DFT results

According to HISS, tetragonal Mg₄LaZn₃ in P4/mmm, no. 123 has a N(E) within ~0.2 eV of EF of 0.541 states/eV per atom.
According to PBEsol, YZn3Ni2 in Cmmm has a N(E) within ~0.2 eV of EF of 0.575 states/eV per atom, a polycrystalline shear modulus in the Voigt-Reuss-Hill approximation of 55.67 GPa, a Hill-averaged Young's modulus of 144.8 GPa, a Poisson's ratio (Voigt–Reuss–Hill average) of 0.300, a polycrystalline longitudinal elastic wave velocity vl of 5.093 km s⁻¹ and a polycrystalline transverse sound velocity of 2.721 km s⁻¹.